{"compound": "double perovskite Sr2CoTeO6", "method": "HSE06, on the structure from r²SCAN+U", "electronic part of the relative permittivity (εel)": 3.78}
{"compound": "CsAuSiS3", "space_group": "C2/m", "method": "r²SCAN+rVV10", "bulk elastic modulus [GPa]": 16}